First-principles data

[r²SCAN] tetragonal Ti₄N₅ (I4/m), neutral missing N atom: change of the net moment by a vacancy = 0.00 μB
[r²SCAN] orthorhombic Hf₃BN₂ (Immm), neutral missing N atom: change of the net moment by a vacancy = 0.00 μB
[r²SCAN] cubic strontium aluminum niobate (Sr₂AlNbO₆) (Fm-3m), neutral missing Nb atom: change of the net moment by a vacancy = 1 μB
[r²SCAN] trigonal Mg₂ZnO₃ (P-3m1), neutral missing O atom: change of the net moment by a vacancy = 0.00 μB
[r²SCAN] AuGaTe (P21/c), neutral Ga vacancy: change of the net moment by a vacancy = 0.91 μB
[r²SCAN] orthorhombic Ti₃O₃N₂ (Cmcm), neutral missing N atom: change of the net moment by a vacancy = 0.00 μB
[r2SCAN+U] triclinic NiV₃O₈ (P1), neutral missing Ni atom: change of the net moment by a vacancy = -4 μB
[r2SCAN+U] CaMnSi2O6 (C2/c), neutral O vacancy: change of the net moment by a vacancy = 0.00 μB